Simulation summary

Formula; Method; Remark; Segregation energy from its most stable site in bulk Ru (negative if bound) [eV]
Mn diffusion along the [1-100] symmetric tilt boundary with a (11-22) boundary plane in hcp Ru; RPBE; the same calculation in r2SCAN missed its lab check; -0.08